{"compound": "hcp Ru (11-23)[1-100] symmetric tilt grain boundary containing Nb", "system": "one solute per 0.83 nm² of boundary area", "method": "RPBE", "remark": "the same calculation in r2SCAN missed its lab check", "ΔE_seg for the most stable segregation site, bulk Ru substitutional reference (negative = attractive) [eV]": -0.82}
{"compound": "Ge at the Ru(0001)/Ta-terminated WC-type TaN(0001) coincidence interface", "system": "A = 1.01 nm² per solute, coincidence lattice of 16:13 surface meshes, azimuthal rotation 13.9°, TaN strained by 2.2% and 2.2%", "method": "DFT (r2SCAN)", "remark": "not checked against measurements; an idealized interface, with no sites tried inside the TaN", "ΔE_seg for the most stable segregation site, bulk Ru substitutional reference (negative = attractive) [eV]": -0.67}
{"compound": "interfacial S at coincident Ru(0001)/low-quartz SiO2(0001) (O-terminated)", "system": "solute on an Ru site, 0.7 Å from the interface, 0.82 nm²/solute, 13:4 matched surface cells, rotated 13.9°, SiO2 strained by -0.9%/-0.9%", "method": "DFT (r2SCAN)", "remark": "not checked against measurements; an idealized interface, with no sites tried inside the SiO2", "segregation energy relative to a substitutional site in bulk Ru (negative = favorable segregation) [eV]": -2.24}